First-principles data

AlV$_{15}$ (space group Pm-3m), Vac$_{V}^{0}$ (site 1 of 4), 32-atom cell; AM05; DOS near E$_{F}$ (about ±0.4 eV): 1.462 states/eV per atom
ordered InP$_{0.25}$As$_{0.25}$Sb$_{0.5}$(11-20) surface (space group P3m1), 11.0 Å film; HSE06 hybrid DFT; computed band gap: 1.22 eV
α-CuI$_{2}$O$_{6}$, Mn$_{Cu}$, 1 in 4; HSE06 hybrid DFT; computed HOMO-LUMO gap: 2.155 eV; total spin moment m$_{s}$ of the cell: 8 μB; maximum local spin moment: 4.565 μB
MnO$_{2}$ (manganese dioxide), (001)-oriented film, about 10 Å thick, with Se for the outermost O; HSEsol; net magnetic moment μ: 1.03 Bohr magnetons per atom
Zr$_{5}$Te$_{4}$ (space group I4/m); r²SCAN-L; DOS near E$_{F}$ (about ±0.4 eV): 0.679 states/eV per atom
ordered Ge$_{0.25}$Si$_{0.75}$(110) surface (space group I-42d), 15.5 Å film, hydrogen-capped; DFT-LDA; E$_{vac}$ − E$_{VBM}$: 4.63 eV
Al$_{3}$Cu(11-20) surface (space group R-3m), 5.6 Å film; HSE06 hybrid DFT (remark: doubtful: it includes the strain energy of another functional's geometry); γ$_{surf}$: 1.03 J/m²
ordered Mg$_{0.5}$Zn$_{0.5}$Te, (110)-oriented film, about 11 Å thick, with Se for the outermost Te; HISS; E$_{vac}$ − E$_{VBM}$: 6.33 eV
MgYIn (space group P-62m), Zn substituting for Mg, 11.1% Zn; HSE06 hybrid DFT; DOS near E$_{F}$ (about ±0.4 eV): 0.204 states/eV per atom
NpFe2Ge2 (space group I4/mmm), (100) surface, 4.0 Å film; r²SCAN+SOC (remark: doubtful); E$_{vac}$ − E$_{F}$: 4.46 eV
Pt3Cu4Al (space group R3m), (11-20) surface, 5.4 Å film; PET-OMAD-S (machine-learned potential); γ$_{surf}$: 1.79 J/m²
Sc3BiS6 (space group P21/m), (010) surface, 5.6 Å film; DFT (PBEsol); conduction band minimum below the vacuum level: 4.46 eV
In$_{2}$Zn$_{3}$Ge$_{3}$N$_{8}$ (space group Cmm2), Zn$_{Ge}^{0}$ (site 1 of 2), 32-atom cell; HSE06 hybrid DFT; DOS near E$_{F}$ (about ±0.4 eV): 0.178 states/eV per atom
Ir$_{2}$SrP$_{2}$ (space group P3$_{2}$), Pt$_{Ir}$ (site 2 of 2), 1 in 18; optB88-vdW (remark: doubtful: it includes the strain energy of another functional's geometry); substitution energy E$_{sub}$: 0.35 eV
TiHf$_{2}$N$_{2}$ (space group C2/m); optB88-vdW; computed band gap: 0.00 eV
Rh$_{4}$Mo (space group C2/m), W$_{Mo}$, 1 in 6; rev-vdW-DF2; DOS near E$_{F}$ (about ±0.4 eV): 1.126 states/eV per atom